Simulation summary

r²SCAN run on Pt2Si3 (P63/mmc), rhodium on the silicon site (RhSi) (6-fold site), Rh doping level: 4.17% finished: electronic density of states near the Fermi level (within about 0.4 eV) = 0.277 states/eV per atom